Calculated properties

HSE06-D3(BJ)//r2SCAN+rVV10 gives the reaction N-SiH(NMe2)2* + NH3 → N-SiH(NH2)(NMe2)* + HNMe2 (co-reactant's ligand exchange; following N-H* + SiH(NMe2)3 → N-SiH(NMe2)2* + HNMe2; the grafted Si is bonded to one NH of the surface) on β-Si3N4(0001) with 6.0 NH2 and 6.0 NH per nm² (1.50 nm² cell) (remark: r2SCAN+rVV10 missed its lab check on barriers) an activation barrier (from the adsorbed state) of 1.67 eV, a transition-state energy (relative to the separated reactants) of 1.30 eV and a reverse barrier (from the adsorbed products) of 1.52 eV. optB88-vdW//r2SCAN+rVV10 gives the reaction [C2H6N]* + Mo(PhEt)2 → [C2H6N]Mo(PhEt)* + PhEt (Mo(PhEt)2 = bis(ethylbenzene)molybdenum) at a full inhibitor layer of bis(dimethylamino)dimethylsilane (bound by SiMe2(NMe2)2 → SiC4H12N* + C2H6N*; 1.1 per nm²), less one molecule per cell, on clean TiN(100) (1.78 nm² cell) (remark: not checked against measurements; from a constrained structure, not a true saddle; its electronic state is in doubt; the true top may be higher) an activation barrier (from the adsorbed state) of 2.16 eV. r2SCAN+rVV10 predicts that the reaction O-H* + SiMe3(NMe2) → O-SiMe3* + HNMe2 (first ligand exchange) on Ge(100) (2×1) dimer surface, one OH and one H per dimer, OH on the same-side atom of successive dimers (1.28 nm² cell) (remark: this method missed its lab check on barriers) has an activation barrier (from the adsorbed state) of 0.68 eV, a transition-state energy (relative to the separated reactants) of -0.16 eV, a reverse barrier (from the adsorbed products) of 1.12 eV and an overall barrier (largest rise from any state to a later one, desorption included) of 0.68 eV. r2SCAN+rVV10 gives the reaction aniline → NHPh* + H* (dissociative adsorption) on adsorbate-free Co(0001) (0.84 nm² cell) (remark: this method missed its lab check on barriers) an activation barrier (from the adsorbed state) of 0.90 eV, a transition-state energy (relative to the separated reactants) of -1.19 eV, a reverse barrier of 0.51 eV and an overall barrier (largest rise from any state to a later one) of 0.90 eV. r2SCAN+rVV10 predicts that the etch step *RuF + *F → RuF2(g) (the Ru is an adatom, and takes F from the terrace) on Ru(0001) with 1.0 F per nm² on its terrace (1.01 nm² cell) (remark: not checked against measurements; a higher saddle may lie on the way) has an activation barrier of 0.55 eV and a reverse barrier (from the adsorbed products) of 0.18 eV. HSE06-D3(BJ)//r2SCAN+rVV10 gives the reaction O-H* + (O)2TaCl3* → (O)3TaCl2* + HCl (later ligand exchange; following O-H* + TaCl5 → O-TaCl4* + HCl and then O-H* + O-TaCl4* → (O)2TaCl3* + HCl; the grafted Ta is bonded to two O of the surface) on amorphous SiO2 surface with an OH density of 4.1 nm⁻² (1.45 nm² cell) (remark: r2SCAN+rVV10 missed its lab check on barriers; may be largely strain; one patch of a glass that a learned potential made) an activation barrier of 1.21 eV and a reverse barrier (from the adsorbed products) of 0.57 eV. optB88-vdW//r2SCAN+rVV10 predicts that the reaction Si-H* + MoO2Cl2 → Si-(MoO2Cl2·H)* on H-terminated Si(100)-(2×1), one H per surface dimer atom (1.18 nm² cell) (remark: r2SCAN+rVV10 missed its lab check on barriers; a lower, reacted state exists) has an activation barrier (from the adsorbed state) of 0.69 eV. RPBE//r2SCAN+rVV10 gives the reaction SiH2Cl2(g) → SiHCl2* + H* (dissociative adsorption; SiHCl2 goes to the Ge atom and H to the Si atom) at the two atoms of one dimer (bare Si and bare Ge) on clean, fully strained Si0.75Ge0.25(001)-2×1, lattice-matched in plane to Si (strain −1.0%) (2.36 nm² cell) (remark: r2SCAN+rVV10 missed its lab check on barriers; one random arrangement of the alloy) an activation barrier (from the adsorbed state) of 0.49 eV, a transition-state energy (relative to the separated reactants) of 0.67 eV, a reverse barrier of 1.79 eV and an overall barrier (largest rise from any state to a later one) of 0.67 eV. r2SCAN+rVV10 gives the reaction O-HfCl3* + H2O → O-HfCl2(OH)* + HCl (co-reactant's ligand exchange; following O-H* + HfCl4 → O-HfCl3* + HCl; the grafted Hf is bonded to two O and one OH of the surface; one surface proton has also moved) on hydroxylated monoclinic-phase HfO2 (001), bridging OH site density 7.6 per nm² (1.06 nm² cell) (remark: this method missed its lab check on barriers; a higher saddle may lie on the way; a lower path may exist; no saddle was found; the barrier may be largely the molecule's release from another site) an activation barrier (from the adsorbed state) of 1.60 eV. r2SCAN+rVV10 gives the reaction H(g) + SiH3* → SiH2* + H2(g) (abstraction by a radical) at a surface C atom at a step's edge on H-precovered 4H-SiC(0001) surface with bilayer steps, bare only where the reaction needs open sites (a neighbouring C bears H, 2.62 nm² cell) (remark: this method missed its lab check on barriers; no saddle was found) an activation barrier (from the start of the path) of 0.00 eV. r2SCAN+rVV10 predicts that the reaction O-H* + SiMe2(nOct)(NMe2) → O-SiMe2(nOct)* + HNMe2 (SiMe2(nOct)(NMe2) = (dimethylamino)dimethyl(octyl)silane) on amorphous Al2O3 with 7.2 OH per nm² (2.22 nm² cell) (remark: this method missed its lab check on barriers; a lower path may exist; crowded by its periodic images; one patch of a glass that a learned potential made; the slab has a lower form) has an activation barrier (from the adsorbed state) of 1.18 eV. HSE06-D3(BJ)//r2SCAN+rVV10 with a ωB97M-V cluster correction gives the etch step (*Si)2Si(OH)2 + H2O(g) → (*Si)Si(OH)3 + *SiH (H2O breaking the Si-Si back bond; once the site has reacted with 1 H2O) on H/Si0.5Ge0.5(100)-(2×1) at a coverage of one H on each dimer atom (at the Si that starts bonded to O at 1.64, O at 1.65, Si at 2.36 and Si at 2.36 Å, whose 2.36 Å bond breaks, 1.22 nm² cell) (remark: r2SCAN+rVV10 missed its lab check on barriers; one random arrangement of the alloy) an activation barrier (from the adsorbed state) of 1.32 eV, a transition-state energy (relative to the separated reactants) of 0.82 eV and a reverse barrier of 1.81 eV. r2SCAN+rVV10 gives the reaction N-H* + Mo(C6H6)2 → N-Mo(C6H6)(C6H6·H)* on AlN(0001) with 3/4 ML NH2 and 1/4 ML NH3 on the top-layer Al atoms (1.00 nm² cell) (remark: this method missed its lab check on barriers; a lower path may exist; the polar slab has an unscreened field) an activation barrier (from the adsorbed state) of 3.54 eV. optB88-vdW//r2SCAN+rVV10 gives the reaction C2H5O* → C2H4 + O* + H* at a full inhibitor layer of ethanol (bound by EtOH + OH* → C2H5O* + H2O; 4.5 per nm²) on hydroxylated monoclinic ZrO2(-111), with 4.5 bridging OH per nm² (1.33 nm² cell) (remark: r2SCAN+rVV10 missed its lab check on layers' densities and losses) an activation barrier of 1.70 eV, a reaction energy (to the adsorbed products) of 0.93 eV, a reaction energy (to the separated products) of 1.33 eV and a desorption energy of the gaseous product of 0.40 eV. rev-vdW-DF2//r2SCAN+rVV10 gives the reaction SiH(NMe2)3 → SiH(NMe2)2* + NMe2* (SiH(NMe2)3 = tris(dimethylamino)silane) on bare tungsten(110) (1.13 nm² cell) (remark: r2SCAN+rVV10 missed its lab check on barriers) an activation barrier (from the adsorbed state) of 0.17 eV and a transition-state energy (relative to the separated reactants) of -1.73 eV. HSE06-D3(BJ)//r2SCAN+rVV10 gives the reaction O-H* + HfCp2Cl2 → O-Hf(C5H5)Cl2* + CpH (HfCp2Cl2 = dichlorobis(cyclopentadienyl)hafnium) on a-MoO3 surface (4.1 OH nm⁻²) representing the native oxide of molybdenum (1.46 nm² cell) (remark: r2SCAN+rVV10 missed its lab check on barriers; from a constrained structure, not a true saddle; one patch of a glass that a learned potential made) an activation barrier (from the adsorbed state) of 1.22 eV and a transition-state energy (relative to the separated reactants) of 0.47 eV.